Calculated properties

decomposition step of surface-bound cyclic C(CH2CH3)CH2CH2CH2CH2CH to cyclic C(CH2CH3)CH2CH2CH2CHCH plus adsorbed H on Mo(110)
functional: rev-vdW-DF2
C-H distance in the transition state (breaking bond): 1.52 Å
magnitude of the transition state's imaginary frequency (rigid slab): 886 cm-1
net Bader charge on the adsorbate in the transition state: -0.85 e
zero-point correction to the forward barrier: -0.14 eV